* AgB2S4O16 [P-1]: r²SCAN C44 31.6 GPa, C55 15.2 GPa, C66 7.2 GPa, C14 -5.4 GPa, C15 -3.2 GPa, C16 -4.1 GPa
* CaAu2Sn [P6_3/mmc]: r²SCAN C11 115 GPa, C12 69.9 GPa, C13 53.5 GPa, C33 93.1 GPa, C44 30.2 GPa